Calculated properties

Sc4IrCu3 in P4/mmm
functional: vdW-DF2
mean atomic volume: 18.2 Å³ per atom

3R-CaGe2 in R-3m
functional: r2SCAN meta-GGA
single-crystal elastic constant C13: 24.51 GPa
single-crystal elastic constant C33: 124.9 GPa
single-crystal elastic constant C44: 43.07 GPa
VRH Poisson's ratio: 0.186
speed of sound (longitudinal, polycrystalline): 5.229 km/s
vt (polycrystal): 3.247 km/s